First-principles data

compound & case & theory & remark & H-Si internuclear distance across the new bond in the optimized product structure [angstrom] & As-Ge internuclear distance across the new bond in the optimized product structure [angstrom] \\
\hline
otherwise clean Si0.5Ge0.5(001)-2×1, strained to the lattice of Si (−2.0%) & reaction AsH2* → AsH* + H* (decomposition of an adsorbed fragment; the group's H moves to a surface Si atom that is two bonds from its site, and its As atom bonds to a surface Ge atom that is two bonds from its site) at the two atoms of one dimer (Si-AsH2 and Si-H), 2.36 nm² cell & r2SCAN+rVV10 & a state with two lone dangling bonds may have a lower, spin-polarized form; one random arrangement of the alloy; the reference surface relaxed to a lower form & 1.49 & 2.59 \\